PBEsol run on Al3Sc in Pm-3m, randomly distributed substitutional Hf on Sc sites, concentration 12% on the scandium sublattice, 2.9 per 100 sites overall finished: typical Hf–Hf nearest-neighbor distance = 5.12 Å, typical shortest Hf–Sc distance for each Hf atom = 4.06 Å, typical shortest Hf–Al distance for each Hf atom = 2.87 Å, typical Sc–Sc nearest-neighbor distance = 4.07 Å, typical shortest Sc–Al distance for each Sc atom = 2.87 Å, typical Al–Al nearest-neighbor distance = 2.88 Å